Calculated properties

1. La3O2F5 [#62]: DFT (r2SCAN) band center of the strongest IR absorption 284 cm-1, absolute infrared intensity of the most intense band 442 km/mol, total integrated IR intensity 4990 km/mol, highest polar longitudinal optical phonon frequency 549 cm-1